First-principles data

CaSr₃S₄ (P4/mmm), (110) surface, 8.8 Å film; r²SCAN; surface energy: 0.45 J/m²
Hf6Sn2Ge (P-62m), (10-10) surface, 19.6 Å film; GGA-PBEsol; surface energy: 1.99 J/m²
Sn₂In₅ (C2/m), (001) surface, 22.1 Å film; HSE (remark: doubtful: it includes the strain energy of another functional's geometry); surface energy: 0.42 J/m²
K₂HSBr (P2₁/m), (010) surface, 14.4 Å film; HSE; surface energy: 0.21 J/m²
InMg₅ (Amm2), (100) surface, 8.1 Å film; HSE (remark: doubtful: it includes the strain energy of another functional's geometry); surface energy: 0.69 J/m²
Zn₂MgSSe₂ (I-4m2), (100) surface, 4.0 Å film; LDA (remark: doubtful: it includes the strain energy of another functional's geometry); surface energy: 0.46 J/m²
PdCsBr₃ (C2/m), (010) surface, 21.4 Å film; rev-vdW-DF2 (remark: doubtful: it includes the strain energy of another functional's geometry); surface energy: 0.13 J/m²
Al₂CuNi₂Ti (Amm2), (010) surface, 4.2 Å film; LDA (remark: doubtful: it includes the strain energy of another functional's geometry); surface energy: 1.88 J/m²
Cu₂Ti₃Hf (P4mm), (110) surface, 6.3 Å film; GGA-PBEsol; surface energy: 2.17 J/m²
Rh₄MnHf₅ (P4/mmm), (110) surface, 9.0 Å film; PET-OMat-S (machine-learned potential); surface energy: 1.65 J/m²
CsCl-type LuCd (Pm-3m), (110) surface, 15.3 Å film; rMS-RPBEl (remark: doubtful: it includes the strain energy of another functional's geometry); surface energy: 1.08 J/m²
CdMgO₂ (Pmmn), (010) surface, 6.7 Å film; MS0 (remark: doubtful: it includes the strain energy of another functional's geometry); surface energy: 0.67 J/m²